Relaxed structures from a DFT study of In on Ga's site at the Ga core of the 90° Shockley partial in GaP (F-43m)

They can include metastable forms and reference structures, such as a clean host or a free molecule. Learned potentials proposed many of the starting structures, and made any amorphous part.

The defect in the dipole's cell (Ga287InP288, charge -2), relaxed in r2SCAN:
576
Lattice="18.8726 -18.9398 0.0166 21.1277 18.9398 -0.0294 0 0 15.4207" pbc="T T T"
P 19.64 -16.183 0.033
Ga 21.841 -15.388 0.028
P 15.069 -13.025 0.032
P 21.744 -13.026 0.018
Ga 17.298 -12.231 0.029
Ga 23.938 -12.206 0.005
P 10.561 -9.869 0.034
P 17.273 -9.862 0.019
Ga 12.805 -9.068 0.008
Ga 19.503 -9.076 0.013
P 19.54 -6.711 0.008
Ga 28.327 -6.017 0.008
Ga 8.263 -5.879 0.028
Ga 15.102 -5.905 0.005
Ga 21.768 -5.919 0
P 34.779 -3.583 0.043
P 8.176 -3.517 0.027
Ga 3.634 -2.76 0.022
P 17.842 -0.405 -0.005
P 36.673 -0.41 0.013
Ga 1.058 0.392 0.038
P 34.065 2.706 0.03
P 20.343 2.76 -0.01
Ga 36.284 3.543 0.02
Ga 16.016 3.619 -0.004
P 22.688 5.919 -0.005
P 29.437 5.852 0.03
P 16.078 5.96 0.002
Ga 18.281 6.734 -0.005
Ga 24.932 6.695 0
Ga 31.685 6.67 0.023
P 18.291 9.085 0.003
P 24.957 9.064 0.003
Ga 13.872 9.838 0.019
Ga 20.502 9.872 -0.002
Ga 27.194 9.857 0.016
P 20.455 12.23 0
P 27.163 12.228 0.005
Ga 16.016 13.01 0.013
Ga 22.669 13.017 -0.002
P 22.552 15.376 -0.007
Ga 18.082 16.173 0.009
Ga 30.523 -2.893 0.12
P 3.306 -0.404 0.084
Ga 34.392 0.321 0.088
Ga 7.6 0.388 0.058
Ga 29.433 3.454 0.068
P 13.833 12.18 0.056
Ga 13.4 0.601 0.225
P 30.868 -0.666 0.379
Ga 11.175 0.629 1.274
P 11.827 -3.459 1.696
Ga 23.415 0.396 1.845
P 10.56 2.863 1.813
P 25.044 -12.987 1.918
Ga 20.642 -12.233 1.945
P 13.909 -9.874 1.948
P 20.608 -9.871 1.938
P 27.218 -9.86 1.911
Ga 16.152 -9.073 1.948
Ga 22.821 -9.077 1.933
Ga 29.441 -9.13 1.923
P 29.43 -6.802 1.922
P 16.193 -6.698 1.948
P 22.845 -6.72 1.928
Ga 18.44 -5.915 1.937
Ga 25.061 -5.945 1.919
Ga 11.718 -5.832 1.869
P 25.148 -3.587 1.914
P 18.57 -3.55 1.938
Ga 20.819 -2.75 1.919
Ga 27.364 -2.831 1.906
Ga 14.147 -2.695 1.89
P 27.653 -0.474 1.865
P 21.144 -0.397 1.901
Ga 16.841 0.401 1.943
Ga 37.765 0.394 1.93
P 4.075 2.758 1.936
P 17.05 2.766 1.923
P 23.705 2.752 1.902
Ga 25.993 3.504 1.904
Ga 6.244 3.605 1.898
Ga 19.264 3.561 1.921
Ga 12.729 3.686 1.894
P 32.798 5.815 1.944
P 19.362 5.922 1.923
P 26.06 5.885 1.92
P 12.77 6.01 1.92
Ga 8.369 6.745 1.874
Ga 14.983 6.735 1.928
Ga 21.583 6.715 1.922
P 14.982 9.075 1.941
P 21.61 9.078 1.926
P 28.336 9.056 1.943
Ga 17.182 9.869 1.929
Ga 23.836 9.867 1.928
P 17.135 12.218 1.932
P 23.801 12.232 1.929
Ga 19.334 13.014 1.929
Ga 26.028 13.034 1.932
P 19.221 15.366 1.924
Ga 21.412 16.167 1.921
P 21.125 18.529 1.926
P 16.32 -16.18 1.966
Ga 18.531 -15.382 1.962
P 18.428 -13.019 1.952
Ga 13.91 -12.266 1.962
Ga 9.441 -9.034 1.963
P 9.448 -6.634 1.951
Ga 31.614 -5.979 2.015
P 4.79 -3.541 1.954
Ga 7.007 -2.695 1.973
Ga 33.717 -2.707 1.978
P 14.646 -0.376 1.97
P 33.305 -0.417 2.01
Ga 4.453 0.402 1.996
P 30.509 2.617 2.029
Ga 32.86 3.387 1.972
Ga 28.32 6.659 1.962
P 31.57 -3.649 2.078
P 6.739 -0.335 2.108
Ga 29.877 0.301 2.204
P 11.354 -0.22 3.512
Ga 26.583 0.368 3.736
Ga 26.116 -9.11 3.843
P 26.115 -6.773 3.846
P 12.81 -6.633 3.845
Ga 28.336 -6.08 3.844
P 28.333 -3.766 3.822
P 21.885 -3.559 3.848
Ga 24.111 -2.772 3.837
In 10.689 -2.642 3.788
P 24.374 -0.415 3.821
Ga 34.554 0.359 3.765
P 13.764 2.792 3.812
P 20.351 2.761 3.844
P 7.289 2.879 3.845
Ga 15.967 3.565 3.845
Ga 22.596 3.552 3.833
Ga 9.482 3.662 3.768
P 22.695 5.919 3.844
P 9.47 6 3.794
Ga 18.262 6.709 3.85
Ga 24.938 6.701 3.843
Ga 11.676 6.753 3.846
P 11.667 9.085 3.85
P 19.65 -16.18 3.888
Ga 21.854 -15.385 3.884
P 15.083 -13.019 3.884
P 21.748 -13.026 3.872
Ga 17.308 -12.227 3.878
Ga 23.951 -12.233 3.86
P 10.558 -9.872 3.886
P 17.28 -9.862 3.872
P 23.908 -9.88 3.857
Ga 19.507 -9.077 3.865
Ga 12.792 -9.031 3.866
P 19.543 -6.714 3.861
Ga 15.077 -5.874 3.872
Ga 21.767 -5.919 3.854
Ga 8.302 -5.815 3.886
P 34.833 -3.592 3.867
P 15.175 -3.502 3.877
P 8.204 -3.42 3.896
Ga 3.619 -2.768 3.883
Ga 17.468 -2.738 3.862
P 3.309 -0.407 3.882
P 17.825 -0.39 3.908
P 36.795 -0.409 3.897
Ga 1.079 0.397 3.869
Ga 13.565 0.422 3.884
Ga 20.079 0.403 3.856
P 27.08 2.7 3.858
P 34.097 2.719 3.888
Ga 29.426 3.428 3.949
Ga 36.308 3.554 3.864
P 29.434 5.834 3.91
P 16.052 5.922 3.853
Ga 31.685 6.665 3.866
P 18.281 9.065 3.853
P 24.967 9.075 3.851
Ga 13.882 9.835 3.871
Ga 20.492 9.861 3.855
Ga 27.207 9.878 3.862
P 13.86 12.17 3.896
P 20.449 12.219 3.856
P 27.193 12.262 3.858
Ga 16.042 13.003 3.865
Ga 22.661 13.009 3.856
P 22.541 15.368 3.853
Ga 18.132 16.173 3.863
Ga 30.46 -2.908 4.023
Ga 7.735 0.569 4.111
P 29.915 -0.605 4.548
Ga 9.956 0.608 5.173
P 27.837 -0.602 5.473
Ga 27.36 -2.903 5.73
P 33.517 -0.439 5.713
P 10.523 2.847 5.69
Ga 12.731 3.585 5.748
Ga 8.375 6.737 5.738
P 16.325 -16.176 5.827
Ga 18.538 -15.38 5.821
P 18.429 -13.017 5.809
P 25.044 -12.985 5.8
Ga 13.949 -12.22 5.806
Ga 20.645 -12.232 5.802
P 20.609 -9.869 5.794
P 27.223 -9.859 5.771
P 13.926 -9.844 5.792
Ga 16.166 -9.063 5.796
Ga 22.822 -9.077 5.782
Ga 29.438 -9.108 5.793
Ga 9.439 -9.039 5.811
P 29.434 -6.774 5.793
P 16.204 -6.696 5.787
P 22.847 -6.721 5.781
P 9.445 -6.641 5.812
Ga 25.065 -5.957 5.773
Ga 31.64 -6.017 5.841
Ga 18.447 -5.915 5.786
Ga 11.714 -5.845 5.811
P 4.764 -3.567 5.815
P 18.575 -3.554 5.779
P 25.143 -3.605 5.767
Ga 20.82 -2.754 5.774
Ga 33.75 -2.803 5.788
Ga 6.966 -2.711 5.825
Ga 14.104 -2.678 5.845
P 21.137 -0.401 5.78
Ga 4.297 0.395 5.844
Ga 16.687 0.407 5.832
Ga 23.363 0.415 5.755
Ga 37.842 0.408 5.802
P 4.069 2.764 5.8
P 17.029 2.762 5.779
P 23.683 2.766 5.769
Ga 19.255 3.55 5.77
Ga 25.956 3.544 5.755
Ga 32.951 3.534 5.81
Ga 6.249 3.606 5.795
P 12.757 5.939 5.76
P 19.357 5.915 5.777
P 26.046 5.911 5.779
P 32.846 5.907 5.798
Ga 14.965 6.709 5.781
Ga 21.581 6.705 5.773
Ga 28.306 6.683 5.809
P 14.976 9.056 5.795
P 21.606 9.068 5.781
P 28.329 9.07 5.795
Ga 17.183 9.846 5.782
Ga 23.833 9.853 5.781
P 17.147 12.195 5.782
P 23.792 12.217 5.783
Ga 19.344 13.006 5.79
Ga 26.017 13.015 5.784
P 19.24 15.362 5.79
Ga 21.431 16.171 5.793
P 21.202 18.539 5.806
P 31.612 -3.679 5.897
P 11.81 -3.47 5.897
P 6.484 -0.387 5.872
P 14.394 -0.321 5.942
P 30.709 2.687 5.896
Ga 31.345 0.382 6.137
P 9.806 -0.377 7.375
Ga 26.842 0.379 7.522
P 24.529 -0.406 7.609
Ga 34.542 0.357 7.631
Ga 9.495 3.639 7.633
Ga 21.854 -15.379 7.743
P 15.075 -13.016 7.74
P 21.755 -13.015 7.73
Ga 17.306 -12.226 7.737
Ga 23.95 -12.191 7.716
P 10.558 -9.863 7.744
P 17.277 -9.858 7.728
P 23.924 -9.841 7.711
Ga 12.804 -9.067 7.73
Ga 19.507 -9.073 7.722
Ga 26.139 -9.069 7.698
P 12.847 -6.694 7.713
P 19.543 -6.708 7.717
P 26.16 -6.717 7.702
Ga 28.379 -5.958 7.714
Ga 8.261 -5.88 7.741
Ga 15.101 -5.905 7.721
Ga 21.772 -5.916 7.708
P 21.894 -3.551 7.701
P 28.444 -3.595 7.698
P 34.829 -3.636 7.715
P 8.171 -3.519 7.741
P 15.243 -3.543 7.723
Ga 17.504 -2.755 7.716
Ga 24.126 -2.754 7.683
Ga 10.404 -2.672 7.662
P 17.834 -0.404 7.712
P 36.762 -0.419 7.714
Ga 20.061 0.407 7.693
P 27.117 2.728 7.654
P 34.089 2.71 7.74
P 7.34 2.772 7.703
P 20.339 2.763 7.703
P 13.819 2.889 7.702
Ga 16.009 3.614 7.706
Ga 22.582 3.561 7.696
Ga 36.312 3.557 7.728
P 22.685 5.922 7.706
P 29.435 5.856 7.734
P 9.464 5.977 7.663
P 16.075 5.956 7.71
Ga 11.677 6.718 7.685
Ga 18.28 6.73 7.707
Ga 24.928 6.698 7.709
Ga 31.681 6.681 7.721
P 11.669 9.054 7.692
P 18.291 9.082 7.714
P 24.955 9.066 7.714
Ga 13.877 9.824 7.725
Ga 20.503 9.866 7.712
Ga 27.192 9.858 7.723
P 20.46 12.223 7.719
P 27.161 12.229 7.716
Ga 16.046 12.961 7.709
Ga 22.673 13.013 7.717
P 22.558 15.371 7.724
Ga 18.122 16.152 7.716
P 19.655 -16.177 7.752
Ga 3.64 -2.763 7.759
P 3.333 -0.404 7.817
Ga 1.1 0.4 7.786
Ga 7.603 0.387 7.771
Ga 29.435 3.46 7.764
P 13.849 12.166 7.758
Ga 30.67 -2.887 7.885
Ga 13.393 0.591 7.943
P 31.276 -0.597 8.396
Ga 11.169 0.586 9.007
P 33.304 -0.59 9.402
P 11.775 -3.433 9.528
P 27.673 -0.462 9.514
P 10.558 2.832 9.537
P 25.044 -12.984 9.629
P 20.612 -9.867 9.646
P 27.216 -9.859 9.623
Ga 22.826 -9.072 9.641
Ga 29.439 -9.138 9.63
P 29.427 -6.808 9.631
P 22.854 -6.714 9.634
Ga 18.442 -5.917 9.647
Ga 25.071 -5.936 9.625
Ga 11.71 -5.821 9.599
P 18.576 -3.551 9.65
P 25.162 -3.576 9.611
Ga 27.379 -2.822 9.613
Ga 14.127 -2.697 9.622
Ga 20.822 -2.749 9.628
P 21.145 -0.395 9.61
Ga 23.412 0.402 9.554
P 17.046 2.765 9.634
P 23.703 2.756 9.61
Ga 25.99 3.51 9.613
Ga 6.247 3.608 9.611
Ga 19.26 3.562 9.634
Ga 12.721 3.673 9.607
P 32.793 5.83 9.644
P 19.36 5.924 9.637
P 26.059 5.889 9.629
P 12.767 5.999 9.631
Ga 8.369 6.745 9.586
Ga 14.981 6.723 9.638
Ga 21.583 6.715 9.637
P 21.612 9.078 9.642
Ga 17.183 9.857 9.645
Ga 23.839 9.868 9.643
P 23.809 12.234 9.647
Ga 19.337 13.005 9.646
Ga 26.038 13.039 9.65
P 19.221 15.361 9.65
Ga 21.413 16.166 9.646
P 16.329 -16.175 9.678
Ga 18.543 -15.376 9.676
P 18.43 -13.016 9.662
Ga 13.913 -12.266 9.669
Ga 20.646 -12.229 9.655
P 13.912 -9.879 9.661
Ga 16.154 -9.075 9.659
Ga 9.44 -9.031 9.673
P 16.196 -6.701 9.659
P 9.449 -6.634 9.662
Ga 31.625 -6.056 9.729
P 4.823 -3.536 9.683
Ga 33.744 -2.909 9.655
Ga 7.056 -2.69 9.711
P 14.639 -0.381 9.688
Ga 4.468 0.404 9.723
Ga 16.835 0.4 9.662
Ga 37.758 0.403 9.658
P 30.485 2.647 9.745
P 4.08 2.759 9.653
Ga 32.839 3.419 9.655
Ga 28.315 6.67 9.665
P 14.983 9.063 9.65
P 28.335 9.063 9.65
P 17.138 12.209 9.653
P 21.116 18.528 9.653
P 31.583 -3.726 9.835
P 6.752 -0.332 9.828
Ga 29.838 0.345 9.982
P 11.319 -0.348 11.238
Ga 26.612 0.361 11.435
P 28.319 -3.775 11.527
P 21.89 -3.56 11.55
Ga 24.114 -2.77 11.537
Ga 10.758 -2.643 11.491
P 24.392 -0.413 11.515
P 36.597 -0.414 11.521
Ga 34.293 0.371 11.526
P 13.748 2.768 11.524
Ga 22.6 3.553 11.546
Ga 9.484 3.656 11.483
P 9.469 5.994 11.504
P 19.651 -16.18 11.603
Ga 21.854 -15.384 11.597
P 15.069 -13.035 11.592
P 21.744 -13.026 11.583
Ga 17.299 -12.238 11.588
Ga 23.947 -12.234 11.57
P 10.559 -9.87 11.595
P 17.277 -9.871 11.581
P 23.904 -9.882 11.566
Ga 19.506 -9.083 11.574
Ga 26.111 -9.111 11.553
Ga 12.794 -9.035 11.578
P 26.108 -6.775 11.554
P 19.545 -6.719 11.568
P 12.816 -6.64 11.556
Ga 28.33 -6.091 11.556
Ga 15.081 -5.876 11.583
Ga 21.769 -5.921 11.56
Ga 8.338 -5.776 11.597
P 34.806 -3.6 11.62
P 15.184 -3.504 11.589
P 8.359 -3.363 11.602
Ga 3.627 -2.768 11.597
Ga 17.475 -2.739 11.573
P 3.301 -0.409 11.598
P 17.831 -0.39 11.62
Ga 1.065 0.395 11.592
Ga 13.53 0.389 11.597
Ga 20.087 0.403 11.569
P 27.079 2.702 11.564
P 34.048 2.73 11.569
P 20.354 2.762 11.555
P 7.289 2.884 11.558
Ga 36.294 3.538 11.565
Ga 15.956 3.551 11.557
P 16.046 5.912 11.566
P 22.7 5.921 11.556
P 29.425 5.86 11.616
Ga 11.673 6.746 11.555
Ga 18.257 6.705 11.565
Ga 24.945 6.705 11.558
Ga 31.681 6.67 11.578
P 11.663 9.077 11.558
P 18.278 9.064 11.573
P 24.978 9.082 11.564
Ga 13.883 9.808 11.586
Ga 20.49 9.859 11.57
Ga 27.22 9.894 11.574
P 13.859 12.138 11.62
P 20.447 12.219 11.575
P 27.22 12.284 11.57
Ga 16.032 12.985 11.587
Ga 22.661 13.01 11.57
P 22.545 15.368 11.571
Ga 18.098 16.169 11.568
Ga 29.405 3.47 11.665
Ga 30.442 -2.926 11.751
Ga 7.739 0.579 11.824
P 29.861 -0.616 12.187
Ga 9.955 0.58 12.884
P 27.822 -0.627 13.187
Ga 27.332 -2.931 13.445
P 10.529 2.828 13.394
Ga 8.369 6.735 13.443
P 16.295 -16.183 13.529
Ga 18.518 -15.392 13.526
P 18.416 -13.027 13.519
P 25.039 -12.988 13.51
Ga 13.945 -12.229 13.52
Ga 20.634 -12.24 13.512
P 13.928 -9.854 13.499
P 20.6 -9.878 13.505
P 27.213 -9.866 13.479
Ga 16.166 -9.068 13.506
Ga 22.813 -9.086 13.493
Ga 29.43 -9.121 13.501
Ga 9.443 -9.039 13.524
P 29.414 -6.793 13.506
P 16.208 -6.701 13.496
P 22.835 -6.73 13.49
P 9.45 -6.641 13.522
Ga 25.051 -5.967 13.483
Ga 18.451 -5.918 13.495
Ga 11.708 -5.824 13.5
P 4.799 -3.56 13.513
P 18.588 -3.557 13.484
P 25.117 -3.614 13.47
P 11.764 -3.431 13.482
Ga 20.832 -2.756 13.482
Ga 33.68 -2.786 13.538
Ga 7.017 -2.703 13.508
Ga 14.087 -2.676 13.536
P 21.157 -0.403 13.487
P 33.371 -0.431 13.49
Ga 16.688 0.407 13.54
Ga 23.39 0.407 13.467
Ga 37.693 0.389 13.485
P 4.069 2.761 13.51
P 17.029 2.761 13.489
P 23.689 2.761 13.48
Ga 19.257 3.549 13.48
Ga 25.961 3.535 13.474
Ga 32.917 3.528 13.535
Ga 6.246 3.605 13.506
Ga 12.731 3.584 13.458
P 12.755 5.938 13.47
P 19.359 5.915 13.488
P 26.051 5.906 13.491
P 32.841 5.903 13.505
Ga 14.964 6.706 13.496
Ga 21.584 6.705 13.484
Ga 28.306 6.688 13.529
P 14.974 9.053 13.515
P 21.61 9.069 13.492
P 28.332 9.074 13.509
Ga 17.175 9.856 13.5
Ga 23.838 9.856 13.491
P 17.131 12.209 13.513
P 23.8 12.22 13.492
Ga 19.327 13.018 13.499
Ga 26.027 13.021 13.491
P 19.21 15.378 13.5
Ga 21.405 16.176 13.493
P 21.102 18.538 13.483
Ga 31.619 -6.037 13.552
P 31.566 -3.714 13.613
P 6.488 -0.386 13.578
Ga 4.299 0.392 13.55
P 30.67 2.72 13.587
P 14.393 -0.323 13.651
Ga 31.151 0.403 13.823
P 9.805 -0.371 15.091
Ga 10.408 -2.669 15.308
P 24.546 -0.414 15.329
Ga 26.878 0.359 15.263
Ga 9.494 3.646 15.328
P 23.904 -9.861 15.422
Ga 26.117 -9.098 15.408
P 26.118 -6.758 15.413
P 12.847 -6.693 15.399
P 28.348 -3.69 15.405
P 21.893 -3.554 15.414
P 15.246 -3.543 15.409
Ga 17.51 -2.756 15.414
Ga 24.126 -2.758 15.401
Ga 20.072 0.404 15.398
P 27.122 2.716 15.372
P 7.341 2.774 15.412
P 13.826 2.898 15.41
Ga 22.587 3.556 15.407
P 9.462 5.982 15.365
Ga 11.676 6.722 15.395
P 11.667 9.057 15.403
